Computed values

Q: What does r2SCAN on HSE06 geometries give for the Co–Zn complex (Co_i–Zn_Si) in Si (charge 0, spin 1/2, about Cs symmetry, nucleus: Si with 4 Si at 2.33 to 2.39 Å and 1 Co at 2.46 Å, 2.46 Å from the atom with the most spin) (remark: the ground state is unsure; may be spin-contaminated; the isotropic part lacks core polarization)?
A: The isotropic ²⁹Si hyperfine coupling a is -24.3 MHz and the axial ²⁹Si hyperfine coupling b (A∥ = a + 2b) is 3.27 MHz.

Task: estimate the HSE06 result for the vacancy–Al complex (v_C–Al_Si) in 3C-SiC (3C polytype, charge 0, spin 1/2, about Cs symmetry, nucleus: Si with 4 C at 1.88 to 1.90 Å, 3.04 Å from the atom with the most spin) (remark: the isotropic part lacks core polarization).
Answer: isotropic ²⁹Si hyperfine coupling a -18.0 MHz and axial ²⁹Si hyperfine coupling b (A∥ = a + 2b) -1.70 MHz